Computed values

Compound	Symmetry	Theory	Density [g/cm³]
Hf2CCl2	P-3m1	HSE06+D3	8.53